Simulation summary

- Y5PSe5 (C2/m): r2SCAN+rVV10 bare intraband plasma frequency ħω_p 3.71 eV, minimum principal-axis bare plasma energy ħω_p,min 3.20 eV, lowest-energy plasmon 1.60 eV, transparency bandwidth above the plasmon resonance 0.75 eV, total solar absorptance of an opaque surface 65 %, visible transmittance T_vis at a film thickness of 10 nm 84 %